crystal	space group	theory	result
Be4FrAs3	P4/mmm	r²SCAN+SOC	valence split off energy 0.39 eV; valence spin splitting 0.00 meV; valence spin splitting coefficient α 0.00 eV Å; conduction spin splitting 0.00 meV; conduction spin splitting coefficient α 0.00 eV Å
Chevrel-phase Mo6BaS8	-	hybrid DFT (HSE06)	theoretical band gap 0.34 eV
Ba7FeB6O18	R-3	r²SCAN+U	electrons per atom (filled shells, Ba 5p) 5.9; band centre from the Fermi level (filled shells, Ba 5p) -10.50 eV; electrons per atom (filled shells, Fe 3d) 5.6; band centre from the Fermi level (filled shells, Fe 3d) -6.06 eV; electrons per atom (filled shells, B 2p) 1.1; band centre from the Fermi level (filled shells, B 2p) -3.90 eV
Ga2ZnCoCa	P4/mmm	DFT (r2SCAN)	net moment 0.22 μB per atom
Al2AuNi	P4/mmm	DFT (r2SCAN)	resistivity times mean free path along worst axis 12.0 ×10⁻¹⁶ Ω m²
Tl5Rh2Cl12	C2/m	r²SCAN+rVV10	mean Bader charge (Tl) 0.84 e; mean Bader charge (Rh) 0.97 e; mean Bader charge (Cl) -0.51 e
In3PtY10	P63/mmc	DFT (r2SCAN)	net moment 0.16 μB per atom
PdMnHf2	Fm-3m	DFT (r2SCAN)	interband ε2 (3 eV) 13; interband ε2 (5 eV) 8.1
AlMo3V4	P4/mmm	DFT (r2SCAN)	states at the Fermi level 0.55 per eV per atom
Y2SbS	R-3m	r²SCAN+rVV10	bulk modulus 80 GPa
YCo3Sn2	P6/mmm	DFT (r2SCAN)	nearest neighbours (Co–Sn) 2.56 Å; nearest neighbours (Y–Sn) 3.17 Å
Cr10BaS16	P-1	hybrid DFT (HSE06)	theoretical band gap 2.04 eV
MgLaRbCl6	P-31c	r²SCAN+rVV10	distance to the next valence band 0.00 eV
RhLi4SbO6	C2	DFT (r2SCAN)	nearest neighbours (Sb–O) 1.99 Å; nearest neighbours (Rh–O) 2.05 Å; nearest neighbours (Li–O) 2.08 Å
MoTa2S6	C2/m	hybrid DFT (HSE06)	theoretical band gap 0.00 eV
AgGaOS	P21/c	DFT (r2SCAN)	density 5.11 g/cm³